| formula | case | theory | remark | result |
|---|---|---|---|---|
| non-crystalline In-Ga oxide of metal composition In:Ga = 2:1 | In atom (bonded to 6 O; 3.82 Å from the defect) at an O vacancy holding two H (charge +2; as one H on metal and a hydroxyl; the missing O was bonded to 2 In and 2 Ga; nearest metals Ga at 1.8 Å, Ga at 1.9 Å, In at 2.7 Å, In at 3.2 Å and Ga at 3.5 Å) | LAK on r²SCAN geometries | such values missed their lab check, which had only other elements; a learned potential made the glass; includes a lasting rearrangement of the glass; the sign means little, as η is near 1 | ¹¹⁵In NMR quadrupolar coupling parameter C_Q -148 MHz |
| non-crystalline In-Zn oxide of metal composition In:Zn = 2:1 | In atom (bonded to 6 O; 3.93 Å from the defect) at an O vacancy (charge 0; the missing O was bonded to 3 In; nearest metals In at 1.7 Å, In at 2.1 Å, In at 3.4 Å, In at 3.6 Å and In at 3.8 Å) | r2SCAN | such values missed their lab check, which had only other elements; a learned potential made the glass; it may ionize in a larger cell | ¹¹⁵In NMR quadrupolar coupling parameter C_Q -191 MHz; ηQ 0.82 |
| non-crystalline In-Zn oxide of metal composition In:Zn = 5:1 | In atom (bonded to 5 O at 2.07 to 2.28 Å), quenched, defect-free, sample ID 7 | HSE06 on r²SCAN geometries | such values missed their lab check, which had only other elements; a learned potential made the glass | ¹¹⁵In NMR quadrupolar coupling parameter C_Q -281 MHz |
| amorphous indium gallium zinc oxide with an atomic ratio of In:Ga:Zn = 3:1:1 | In atom (bonded to 6 O at 2.09 to 2.37 Å) (the higher in coupling of 2 such), quenched, defect-free, sample ID 6 | HSE06 on r²SCAN geometries | such values missed their lab check, which had only other elements; a learned potential made the glass | ¹¹⁵In NMR quadrupolar coupling parameter C_Q 229 MHz |
| non-crystalline In-Zn oxide of metal composition In:Zn = 1:2 | In atom (bonded to 6 O at 2.06 to 2.22 Å), quenched, defect-free, sample ID 5 | HSE06 on r²SCAN geometries | such values missed their lab check, which had only other elements; a learned potential made the glass | ¹¹⁵In NMR quadrupolar coupling parameter C_Q -168 MHz |